Calculated properties

cyclo[C(CH(CH₂)(CH₃))CHCC(CH₃)(O)CHCH](ads) + O(ads) → cyclo[C(CH(CH₂)₂)CHCC(CH₃)(O)CHCH](ads) + OH(ads) on Ru(10-15) / rev-vdW-DF2 / C-H separation at the saddle point for the dissociating bond 1.48 Å / H···O distance in the TS geometry (bond making) 1.24 Å / magnitude of the TS imaginary frequency with the slab atoms held fixed 1577 1/cm / net adsorbate charge at the transition state from Bader analysis -2.10 e / change in forward activation energy on including zero-point energy -0.19 eV